amorphous HfO2 with 6.7 OH groups per square nanometer, reaction O-H* + MoO2Cl2 → O-MoO2Cl* + HCl (first ligand exchange), 1.19 nm² surface cell / rev-vdW-DF2//r2SCAN+rVV10 (remark: not checked against measurements; one patch of a glass that a learned potential made) / adsorption energy before reaction (negative if bound): -1.51 eV / reaction energy (from the separated reactants to the separated products, at the best site found): -0.93 eV
otherwise Cl-terminated Si(001)-(2×1), reaction SiH2(g) → SiH2* (addition to dangling bonds; the Si atom bridges the two sites) at the two atoms of one dimer (bare Ge and bare Ge), 2.36 nm² surface cell / r2SCAN+rVV10 (remark: this method missed its lab check on barriers; no saddle was found) / activation barrier (from the start of the path): 0.00 eV
acetic acid adsorbed on bare anatase TiO2(101), adsorbed as the whole molecule, 0.86 per square nanometre / r2SCAN+rVV10 / deformation energy of the surface: 0.40 eV / deformation energy of the adsorbate: 0.20 eV / interaction energy of the deformed adsorbate and surface: -1.97 eV / nonlocal dispersion term of the adsorption energy: -0.26 eV
an adatom of W on free-standing monolayer h-BN / r2SCAN+rVV10 with spin–orbit coupling (remark: such values missed their lab check) / transition level above valence band (+1/0): 1.20 eV / transition level relative to the vacuum level (+1/0): -4.84 eV / transition level above valence band (0/-1): 4.53 eV / transition level relative to the vacuum level (0/-1): -1.51 eV
Al2Sc (Fd-3m), Sc vacancy / PBEsol + defect scattering theory (remark: not checked against measurements) / residual resistivity in the dilute limit: 29.3 μΩ cm per at.%
initial intermediate in the scission of the Si-N bond of Si(NH2)2F-NH2, a molecular model of silicon nitride, by HF(aq), 3 further explicit waters, etchant at 1 mol/L, associative path; at this point: adduct / B3LYP-D4/C-PCM / Si-N distance (bond to the leaving group): 1.738 Å
amorphous In-Ga-Zn oxide (In:Ga:Zn = 1:3:2), O atom (bonded to 1 Ga and 2 Zn at 1.87 to 2.04 Å), defect-free, quenched sample 7 / r2SCAN meta-GGA (remark: such values missed their lab check; a learned potential made the glass) / quadrupole coupling C_Q of ¹⁷O: 1.96 MHz / field-gradient asymmetry η: 0.81
Si-for-S substitution in a freestanding 1T-phase HfS2 monolayer / dielectric-dependent range-separated hybrid r2SCAN (remark: depends on the cell's size; one charge is never the lowest in HSE06 (negative U); such values missed their lab check) / transition level above valence band (+1/0): 1.79 eV / transition level below conduction band (+1/0): 1.26 eV / transition level relative to the vacuum level (+1/0): -5.70 eV
amorphous SiO2 surface bearing 4.1 OH groups per nm², full inhibitor layer of dichlorodimethylsilane (bound by SiMe2Cl2 + H* → SiC2H6Cl* + HCl), 1.45 nm² supercell, coverage of 2.8 molecules/nm² / HSE06-D3(BJ)//r2SCAN+rVV10 (remark: r2SCAN+rVV10 missed its lab check on layers' densities and losses; one patch of a glass that a learned potential made; the slab has a lower form; this layer may not form) / mean reaction energy per molecule: -0.41 eV / reaction energy of putting back the most weakly held molecule: -0.35 eV
gas-phase dissociation AlH(NEt2)⁺ → Al(NEt2) + H⁺ / ωB97M-V//ωB97X-D3(BJ) (remark: not checked against measurements) / dissociation energy at 0 K: 9.16 eV
gas-phase reaction CoCp(CO) + SiF(OH)(OSiH3)2 → CoH(OSiF(OSiH3)2)Cp(CO), second reactant: a molecular model of a silanol beside a fluoride; surface modeled: silica / transition-state theory with Eckart tunneling on ωB97M-V//ωB97X-D3(BJ) (remark: not checked against measurements; needs a change of spin, so may be far slower) / log10 of the rate constant in cm³ molecule⁻¹ s⁻¹ (100 °C, singlet path, high-pressure limit): -29.8 / log10 of the rate constant in cm³ molecule⁻¹ s⁻¹ (200 °C, singlet path, high-pressure limit): -27.4 / log10 of the rate constant in cm³ molecule⁻¹ s⁻¹ (300 °C, singlet path, high-pressure limit): -25.7 / log10 of the rate constant in cm³ molecule⁻¹ s⁻¹ (400 °C, singlet path, high-pressure limit): -24.5
Be–Sn pair (neutral atoms, isolated), lowest electronic state found, positive when Sn carries the partial positive charge / scalar-relativistic r2SCAN / dipole moment (0.125 Å apart): -0.10 D / dipole moment (0.15 Å apart): -0.10 D / dipole moment (0.2 Å apart): 0.32 D / dipole moment (0.25 Å apart): 0.46 D / dipole moment (0.3 Å apart): 0.25 D / dipole moment (0.35 Å apart): 0.05 D
bare (100) surface of TiN, ordered monolayer of the phosphonic acid C12H11O3P (R-PO(OH)2 → RPO3H* + ½ H2, R = biphenyl-4-yl), Γ = 3.2 molecules nm⁻², 2/cell / optB88-vdW on rev-vdW-DF2 geometries (remark: this kind of calculation missed its lab check; such changes were mostly too negative; noisy by about 0.05 eV) / change in work function on coating: -0.31 eV
aqueous reaction Si(CH3)3(OSi(OH)3) + H2SO4 → Si(CH3)3(OS(O)2(OH)) + Si(OH)4, 1 M in pure H2O, no dissociation, no explicit solvent waters / ωB97M-V/C-PCM//B3LYP-D4 (remark: checked against only a few measurements) / Gibbs energy of reaction at 25 °C: -2.8 kJ/mol
wurtzite GaN containing 4.17 at.% boron relative to total cations, (0001)-oriented film at +2% epitaxial strain, biaxial, one Ga46B2N48 special quasirandom structure, uniform switching through the hexagonal layered (h-BN-type) phase / DFT (PBEsol) (remark: not checked against measurements) / switching barrier: 438.8 meV per formula unit / energy of the reversed state relative to the start, with the dopants left in place: 0.0 meV per formula unit
MoN (Pnma), Ru migration by the vacancy mechanism, on Mo's site, paired with a vacancy of Mo, axes b < c < a / optB86b-vdW on r2SCAN geometries (remark: the same calculation in r2SCAN missed its lab check; the perfect host can distort, which makes this less sure; a lower path may be missing) / activation energy of diffusion at a fixed vacancy concentration: 2.72 eV
one strontium atom on free-standing monolayer 1H-MoS2 with a vacancy of one molybdenum and three of its sulfur neighbours (cut from the upper face), at the transition state for crossing the sheet / r2SCAN+rVV10 / height above the sheet's mid-plane: -0.46 Å / Bader charge of Sr: 1.38 e / Hirshfeld moment of Sr: 0.00 μB / net spin moment: 0 μB / shortest Sr-S distance: 2.71 Å / shortest Sr-Mo distance: 3.20 Å
CH3CHC(O)CCHC* + O* → CH2CHC(O)CCHC* + OH* on Mo(110) / harmonic transition-state theory on r2SCAN+rVV10//rev-vdW-DF2 (remark: the same calculation in rev-vdW-DF2 missed its lab check on barriers) / log10 of the forward rate constant in s⁻¹ (200 °C, per site at unit coverages): -2.1 / log10 of the forward rate constant in s⁻¹ (300 °C, per site at unit coverages): 0.5 / log10 of the forward rate constant in s⁻¹ (400 °C, per site at unit coverages): 2.4 / log10 of the backward rate constant in s⁻¹ (300 °C, per site at unit coverages): 4.5
non-crystalline Si3N4 with 4.3 surface NH2 and 4.3 surface NH per square nanometer, reaction N-H* + Ru(EtCp)(NC4H4) → N-Ru(EtCp)* + pyrrole (Ru(EtCp)(NC4H4) = (ethylcyclopentadienyl)(pyrrolyl)ruthenium), lateral cell area 1.16 nm², under 10 Pa of gas / transition-state theory on HSE06-D3(BJ)//r2SCAN+rVV10 (remark: r2SCAN+rVV10 missed its lab check on sticking probabilities; its edge-sharing tetrahedra may be unusually reactive; one patch of a glass that a learned potential made; the slab has a lower form) / Arrhenius activation energy of the reaction from the adsorbed state (250 °C): 1.21 eV / log10 of the rate constant of the reaction from the adsorbed state in s⁻¹ (250 °C): 0.5 / log10 of the reaction probability per collision (250 °C): -14.0
Ru(CH2CHCHCH2)(CO)3 adsorbate on Ru(0001) / rev-vdW-DF2 (remark: this method missed its lab check) / adsorption energy (negative if bound): -4.23 eV / formation energy (against Ru(s), CH4(g), H2O(g) and H2(g)): 6.03 eV
ordered Hf0.5Zr0.5O2 (Pc, #7), Zr-site vacancy, net magnetization 0 μB (q = -2), 1 μB (q = -3), metastable geometry for q = -3 / r2SCAN meta-GGA (remark: one charge is never the lowest (negative U); from an extrapolated curve; such values missed their lab check) / relaxation energy (charge -2, from the geometry of charge -3): 1.72 eV / relaxation energy (charge -3, from the geometry of charge -2): 4.05 eV
dissociation step *Zn(C2H5)F → *ZnF + *C2H5 on the (111) facet of Ir / r2SCAN+rVV10//rev-vdW-DF2 (remark: the same calculation in rev-vdW-DF2 missed its lab check) / activation barrier from the adsorbed reactant: 0.18 eV / energy of the transition state relative to the gas-phase reactant: -1.58 eV
wurtzite GaN (P63mc), Sr on Ga's site, net spin 2 μB at charge +1 and 1 μB at charge 0 / HISS + one-dimensional multiphonon theory with HSE06 coupling (remark: such values missed their lab check badly, and real capture can be far faster) / direct multiphonon capture cross-section at 300 K (hole capture at charge 0): 6.6e-15 cm²
ionizing collision of an electron with a free MgFCl molecule producing MgF + Cl⁺ + 2e / r2SCAN-D4//ωB97X-D3(BJ) (remark: not checked against measurements) / thermochemical threshold energy at 0 K: 17.70 eV